DD-RSH-CAM gives a Br substitutional on As in B3 AlAs a nearest-neighbour Br–Al distance, charge state +2 of 2.71 Å, an off-center displacement of Br (charge state +2) of 0.04 Å, a nearest-neighbour Br–Al distance, charge state +1 of 2.63 Å, an off-center displacement of Br (charge state +1) of 0.10 Å, a nearest-neighbour Br–Al distance, charge state 0 of 2.63 Å and an off-center displacement of Br (charge state 0) of 0.07 Å.